Computed values

MgO in Fm-3m, Co dopant on a Mg site (Co_Mg), charge +2, spin 1/2, about D3d symmetry, nucleus: Co with 6 O at 1.92 Å, part of the defect and with the most spin; PBEsol on HSE06 geometries (remark: not checked against measurements; a mean over unlike nuclei or directions; another electronic state than HSE06's); ⁵⁹Co NQCC: -46.2 MHz